First-principles data

crystal & system & theory & remark & surface stress along the cell's 5.04 Å edge (positive if tensile) [N/m] & surface stress perpendicular to the cell's 5.04 Å edge (positive if tensile) [N/m] & magnitude of the shear surface stress along the cell's 5.04 Å edge [N/m] \\
\hline
a free-standing (010) film of 6 cation layers cut from polar orthorhombic (Pca21) HfO2 & polar axis c, with 3 H2O taken up on each face per 26 Å² cell & r²SCAN+rVV10 & not checked against measurements & -1.60 & -1.01 & 0.29 \\